According to MACE-MPA-0 (machine-learned potential), BiI [F4̄3m] (remark: doubtful: it includes the strain energy of another functional's geometry) has an E_f of 0.4 eV atom⁻¹. Experimentally, BiI (C2/m) has a formation enthalpy of -0.289 eV/atom (298 K).
According to r2SCAN+D3(BJ), InBNP [P-6m2] has an E_f of 0.3 eV atom⁻¹.
At the LAK level, In4SbBi3 [Pmma] (Pmma order with 25% unlike pairs) (remark: doubtful: it includes the strain energy of another functional's geometry) shows an E_f of 0.0 eV atom⁻¹.
At the PBE level, Sn₆SiO₈ [P6₃mc] (remark: doubtful: it includes the strain energy of another functional's geometry) shows an E_f of -1.5 eV atom⁻¹.
According to rev-vdW-DF2, TiSnS₄ [P6̄m2] has an E_f of -0.7 eV atom⁻¹.
At the PBE level, YGaN2 [P3m1] shows an E_f of -0.8 eV atom⁻¹.
According to r2SCAN, V2S3Se [P3m1] (remark: doubtful: it includes the strain energy of another functional's geometry) has an E_f of -1.0 eV atom⁻¹.
According to PBE, Lu₅Co₁₉B₆ [P6/mmm] has an E_f of -0.4 eV atom⁻¹.
According to PBE, SnTi₂S₆ [P3̄m1] (remark: doubtful: it includes the strain energy of another functional's geometry) has an E_f of -0.9 eV atom⁻¹.
According to PBEsol, ZnTa2O6 [P42/mnm] has an E_f of -2.6 eV atom⁻¹.
At the LDA level, SiSBr₂ [C2/m] shows an E_f of -0.3 eV atom⁻¹.
According to MACE-MPA-0 (machine-learned potential), Sn₄SeTe₃ [P4/mmm] has an E_f of -0.3 eV atom⁻¹.